Calculated properties

Compound  Space group  Method  Result
Sc5Ru4Au  P4/mmm  PET-MAD-S 1.6 (machine-learned potential)  VRH shear modulus G 57.68 GPa; polycrystalline Young's modulus (Hill) 149.8 GPa; C<sub>11</sub> 238.8 GPa; C<sub>12</sub> 61.82 GPa; C<sub>13</sub> 71.20 GPa; C<sub>33</sub> 226.8 GPa
Y<sub>4</sub>Se<sub>3</sub>STe<sub>2</sub>  #5  PET-OMAD-S (machine-learned potential)  VRH shear modulus G 23.33 GPa; polycrystalline Young's modulus (Hill) 58.81 GPa; largest normal-mode wavenumber at the simulation cell's Brillouin-zone center 264.3 cm^-1; mixing enthalpy with respect to Immm Y<sub>2</sub>Se<sub>2</sub>Te and Immm Y<sub>2</sub>S<sub>2</sub>Te 3.394 meV atom⁻¹; Poisson's ratio from the Hill-averaged bulk and shear moduli 0.261; aggregate compressional wave velocity V<sub>P</sub> 3.864 km s⁻¹